{"compound": "In3AlAs2Sb2", "space_group": "Pmm2", "method": "HSE06", "calculated bandgap [eV]": 0.56}
{"compound": "PbCd2ZnSe4", "space_group": "P1, no. 1", "system": "P1 atomic arrangement with 58% mixed pairs", "method": "PBEsol", "hole effective mass mh* harmonically averaged over directions [m_0]": 0.643, "total energy with respect to the Cm configuration with 46% unlike-atom pairs [meV atom⁻¹]": -11.89}
{"compound": "Al3SbO7", "space_group": "R3m", "method": "r²SCAN", "hole effective mass mh* harmonically averaged over directions [m_0]": 2.449, "VRH shear modulus G [GPa]": 74.03, "isotropic Young's modulus in the Voigt–Reuss–Hill (VRH) scheme [GPa]": 189.4, "C11 [GPa]": 264.1, "C12 [GPa]": 125.4}
{"compound": "K2NiF4-type Ca2SiO4", "space_group": "I4/mmm", "system": "at 4 GPa", "method": "DSH", "calculated bandgap [eV]": 7.79}